half-Heusler ZrCoSb (F-43m), neutral Sb-on-Co antisite, 24-atom cell, from the pure elements by SevenNet-0 (machine-learned potential) => ΔE$_f$ 2.94 eV
YPtCu$_4$ (F$\bar{4}$3m), neutral V$_{Pt}$ center, 24-atom cell by GGA-PBEsol => density of states within about 0.4 eV of the Fermi energy 0.458 states/eV per atom